DFT results

Mg<sub>2</sub>V<sub>3</sub>O<sub>8</sub> (space group P6<sub>3</sub>mc, no. 186), in the unit cell of Mg<sub>2</sub>Mo<sub>3</sub>O<sub>8</sub> by r2SCAN (remark: doubtful: the cells may differ in a second way, such as a distortion that only some of them made, so their differences needn't come from the stated change; without LO-TO splitting) → highest-frequency Γ mode without LO–TO splitting 723 cm^-1
NbCoMo4 (space group Cmmm) by PBEsol → magnetization M 0.3 μB per atom
TiMoN2 (space group P-6) by PET-OMAD-S (machine-learned potential) → E<sub>f</sub> -1.2 eV/atom
Ni<sub>2</sub>PbO<sub>4</sub> (space group Fd-3m, no. 227) by SevenNet-l3i5 (machine-learned potential) → aggregate compressional wave velocity V<sub>P</sub> 4.915 km/s, transverse elastic wave velocity in the polycrystal 1.987 km/s, Debye temperature Θ<sub>D</sub> from the average sound velocity 290.5 K
scheelite-type CaMoO<sub>4</sub>, (110) in-plane biaxial strain of +0.5% by PBEsol → lowest optical-branch frequency at the BZ center (negative for an imaginary mode) 103.8 cm^-1
ordered MgS<sub>0.25</sub>Te<sub>0.75</sub> (space group Amm2, no. 38) by HSE06 → theoretical band gap 2.5 eV
Pd<sub>3</sub>HgO<sub>6</sub> (space group Cmmm, no. 65), in the unit cell of Pd<sub>3</sub>ZnO<sub>6</sub> by r2SCAN → avg. NN distance r<sub>NN</sub> 1.978 Å, average distance from the Hg site to its 8 nearest neighbors 2.375 Å
La4YLiS8 (space group I-4) by PBEsol → harmonic mean of the directional hole effective masses 0.794 m_0, G<sub>VRH</sub> 35.99 GPa, polycrystalline Young's modulus (Hill) 92.64 GPa, C<sub>11</sub> 134.1 GPa, C<sub>12</sub> 33.92 GPa, C<sub>13</sub> 46.73 GPa
TaNi<sub>3</sub> (space group Pm-3m, no. 221) by HSE06 (remark: without LO-TO splitting) → highest-frequency Γ mode without LO–TO splitting 241 cm^-1
NiSi2 (space group Fm-3m) by HSE12+SOC (remark: without LO-TO splitting) → highest-frequency Γ mode without LO–TO splitting 343 cm^-1
Sr3LaY3O9 (space group R3) by HISS+SOC → theoretical minimum direct band gap 5.786 eV
SrAgCuZn (space group R3m, no. 160) by r2SCAN → basal-plane resistivity due to electron-phonon scattering at room temperature 8.817 μΩ-cm, phonon contribution to the c-axis resistivity at room temperature 39.74 μΩ-cm, electron-phonon coupling constant λ 0.419, electronic mean free path at room temperature 10.62 nm